[PBE] SiO2 (No. 82): a-axis length = 8.839 Å, c-axis lattice parameter = 5.061 Å, crystallographic density D_x = 2.019 g/cm³, nearest-neighbor distance averaged over all atoms = 1.635 Å, shortest interatomic distance = 1.633 Å [lab value: SiO2 (hexagonal quartz-like): density 2.65 g/cm³]
[r2SCAN] CdZn5Se5Te (Cm), Cu substituting for Zn (site 3 of 5), 20% Cu: a-axis length = 15.19 Å, lattice constant b = 4.050 Å, c-axis lattice parameter = 9.805 Å, ⟨d⟩ from the doped site to its 4 NNs = 2.420 Å, relative change in mean atomic volume = -1.973 %
[PBE] TiCuAl (P3m1): a-axis length = 2.779 Å, c-axis lattice parameter = 6.728 Å
[PBEsol] Cs2NaSbCl6 (P4/mmm): a-axis length = 7.588 Å, c-axis lattice parameter = 5.336 Å, crystallographic density D_x = 3.369 g/cm³, nearest-neighbor distance averaged over all atoms = 2.852 Å, average nearest-neighbor distance around Na (CN = 6) = 2.740 Å
[PBEsol] BaSrNBr (No. 160), O-for-N substitution, 1 in 7: a-axis length = 3.960 Å, c-axis lattice parameter = 22.61 Å, ⟨d⟩ from the doped site to its 6 NNs = 2.702 Å, relative change in mean atomic volume = -1.419 %
[LDA] SiGe (No. 156): a-axis length = 3.882 Å, c-axis lattice parameter = 19.23 Å
[PBE] In6P5Sb (No. 6): a-axis length = 7.448 Å, lattice constant b = 4.286 Å, c-axis lattice parameter = 10.52 Å
[r2SCAN] Ga5PAs4 (No. 8): a-axis length = 13.18 Å, lattice constant b = 3.975 Å, c-axis lattice parameter = 9.735 Å